DFT results

We ran HSE06 on an O-site vacancy in quartz (SiO₂) in P3₂21 (charge -1, spin 1/2, about C1 symmetry, nucleus: O with 2 Si at 1.61 Å, 3.88 Å from the atom with the most spin) (remark: a lower, rearranged state exists) and found that its p-orbital spin population in the atom's PAW sphere is 0.001 electrons. We ran HSE06 on N on O's site in θ-Al2O3 in C2/m (charge 0, spin 1/2, on the O site with 3 Al at a mean 1.79 Å, about Cs symmetry, nucleus: O with 3 Al at 1.76 to 1.88 Å, 2.9 Å from the atom with the most spin) and found that its p-orbital spin population in the atom's PAW sphere is 0.016 electrons. We ran HSE06 on a Tc atom occupying a Ga lattice site in InGaZnO₄ (indium gallium zinc oxide) in P2/m (Ga and Zn ordered in rows, charge +3, spin 1/2, about Cs symmetry, nucleus: O with 1 Tc at 1.78 Å and 2 Zn at 2.12 Å, 1.78 Å from the atom with the most spin) and found that its p-orbital spin population in the atom's PAW sphere is 0.102 electrons. When a C atom occupying a N lattice site in β-Si₃N₄ (charge 0, spin 1/2, on the N site with 3 Si at a mean 1.73 Å, about C3h symmetry, nucleus: N with 3 Si at 1.73 to 1.74 Å, 2.88 Å from the atom with the most spin, mean of 6 alike) is calculated with HSE06, the p-orbital spin population in the atom's PAW sphere is 0.008 electrons. We ran HSE06 on a Cu atom occupying a Hf lattice site in monoclinic HfO₂ in P2₁/c (charge -1, spin 1, about C1 symmetry, nucleus: O with 1 Cu at 2.12 Å and 3 Hf at 2.13 to 2.23 Å, 2.12 Å from the atom with the most spin) (remark: the ground state is unsure) and found that its p-orbital spin population in the atom's PAW sphere is 0.082 electrons. When a vacancy of La in hexagonal La2O3 in P-3m1 (charge 0, spin 1/2, about C1 symmetry, nucleus: O with 1 O at 1.33 Å and 2 La at 2.63 to 2.84 Å, part of the defect and with the most spin) is calculated with HSE06 (remark: a lower, rearranged state exists; the state is in doubt), the p-orbital spin population in the atom's PAW sphere is 0.473 electrons. We ran HSE06 on a Pt atom occupying a Zn lattice site in wurtzite ZnO in P6₃mc (charge +2, spin 1, about C3v symmetry, nucleus: O with 1 Pt at 2.01 Å and 3 Zn at 2.02 to 2.07 Å, 2.01 Å from the atom with the most spin, mean of 3 alike) (remark: the ground state is unsure) and found that its p-orbital spin population in the atom's PAW sphere is 0.230 electrons. We ran HSE06 on a N atom occupying an O lattice site in cubic Y₂O₃ in Ia3̄ (charge 0, spin 1/2, about C1 symmetry, nucleus: O with 4 Y at 2.26 to 2.32 Å, 2.94 Å from the atom with the most spin) and found that its p-orbital spin population in the atom's PAW sphere is 0.015 electrons. We ran HSE06 on a Cu atom occupying a Ti lattice site in anatase (TiO₂) (charge +1, spin 2, about Cs symmetry, nucleus: O with 1 Cu at 1.97 Å and 2 Ti at 2.09 to 2.28 Å, 1.97 Å from the atom with the most spin) (remark: a lower, rearranged state exists) and found that its p-orbital spin population in the atom's PAW sphere is 0.808 electrons. When a C atom occupying an O lattice site in HfZrO₄ (hafnium zirconium oxide) in Pc (polar orthorhombic phase, Hf and Zr in alternate (001) planes, charge -1, spin 1/2, on the O site with 2 Hf and 2 Zr at a mean 2.19 Å, about C1 symmetry, nucleus: O with 2 Hf at 2.13 to 2.23 Å and 2 Zr at 2.17 to 2.28 Å, 2.55 Å from the atom with the most spin) is calculated with HSE06 (remark: this charge is never the stable one), the p-orbital spin population in the atom's PAW sphere is 0.039 electrons. We ran HSE06 on a Fe atom occupying a Sn lattice site in rutile SnO₂ in P4₂/mnm (charge 0, spin 2, about D2h symmetry, nucleus: O with 1 Fe at 1.91 Å and 2 Sn at 2.11 to 2.12 Å, 1.91 Å from the atom with the most spin, mean of 4 alike) and found that its p-orbital spin population in the atom's PAW sphere is -0.014 electrons. When a pair made of a N atom occupying an O lattice site and a F atom occupying an O lattice site in bixbyite In₂O₃ in Ia3̄ (charge +1, spin 1/2, about C1 symmetry, nucleus: N with 4 In at 2.11 to 2.54 Å, part of the defect and with the most spin) is calculated with HSE06, the p-orbital spin population in the atom's PAW sphere is 0.536 electrons. When a Cu atom occupying a Ga lattice site in wurtzite GaN (charge 0, spin 1, about Cs symmetry, nucleus: N with 3 Ga at 1.95 to 1.96 Å and 1 Cu at 1.99 Å, 1.99 Å from the atom with the most spin, mean of 2 alike) is calculated with HSE06, the p-orbital spin population in the atom's PAW sphere is 0.232 electrons. We ran HSE06 on a pair made of an O-site vacancy and an Al atom occupying a Si lattice site in sinoite (Si₂N₂O) (charge 0, spin 1/2, about C1 symmetry, nucleus: N with 3 Si at 1.71 to 1.74 Å, 1.71 Å from the atom with the most spin, the 3rd highest in isotropic coupling's size of 3 such) (remark: this charge is never the stable one) and found that its p-orbital spin population in the atom's PAW sphere is 0.047 electrons.